Task: estimate the ωB97X-D3(BJ) result for the vapor-phase ligand metathesis of CuCl with Al(CH3)3 giving Cu(CH3) and Al(CH3)2Cl.
Answer: Cu–C internuclear separation for the new bond in the first-listed product 1.91 angstrom, Cu–C Mayer bond order in the first product (new bond) 1.11, Hirshfeld atomic charge of copper in product 1 0.27 e, d(Al–Cl) of the new bond in the second product 2.11 angstrom, MBO(Al–Cl) for the new bond in the second product 1.14 and Hirshfeld charge on Al in the second product 0.58 e

Task: estimate the PBE0-D3(BJ) result for gaseous Cu(dmp) (dmp: 3-dimethylaminopropyl).
Answer: Cu-C bond distance, center to ligand 1.921 angstrom, Cu-N bond distance, center to ligand 2.207 angstrom, partial charge on the central Cu from IAO population analysis 0.41 e and q(Cu) of the central atom from Bader analysis 0.30 e